First-principles data

monoclinic ordered In0.75Ga0.25N (Pm, No. 6); DFT-PBEsol; G_VRH: 61.79 GPa; polycrystalline Young's modulus (Hill): 162.2 GPa; polycrystalline Poisson's ratio ν (Hill average): 0.313; empirical-model Hv: 9.330 GPa; polycrystalline longitudinal sound velocity: 5.782 km s⁻¹; speed of sound (shear waves, polycrystal): 3.017 km s⁻¹
orthorhombic Ga6NbW2 (C222, No. 21); DFT-PBE; density of electronic states g(E) within roughly 0.2 eV on either side of the Fermi level: 0.614 states/eV per atom